First-principles data

Compound; Space group; Theory; Shear modulus [GPa]; Young's modulus [GPa]; measured
Lu3YO6; R3; r2SCAN meta-GGA; 73; 191; -
Ra2BaLaPd4; Pm; r2SCAN meta-GGA; 14; 37; -
TeSe3O; P1; r2SCAN+D4; 10; 24; -
Zr6Pd16Ga7; Fm-3m; r2SCAN meta-GGA; 58; 156; -
Al2Ti3Se8Br2; R-3m; r2SCAN+rVV10; 12; 32; -
PbI2; I41/amd; r2SCAN+rVV10; 9; 23; PbI2 (CdI2 type, P-3m1): shear modulus = 6.59 GPa (298 K, Hill average of single-crystal elastic constants, Brillouin scattering)
MgGeWN4; R3; r2SCAN meta-GGA; 49; 130; -
Ag4Au9Ga2; P31m; r2SCAN meta-GGA; 16; 47; -